Calculated properties

Formula & Symmetry & Method & Formation energy per atom [eV per atom] \\
\hline
Na$_2$MgCl$_4$ & Cmmm & SevenNet-l3i5 (machine-learned potential) & -1.88 \\
ZrRuIrSi2 & I-4m2 & SevenNet-0 (machine-learned potential) & -0.90 \\